Computed values

MgScCu2 in Fm-3m, (110) surface, 4.5 Å film
functional: HSEsol
remark: doubtful: it includes the strain energy of another functional's geometry
E_surf: 1.33 J/m²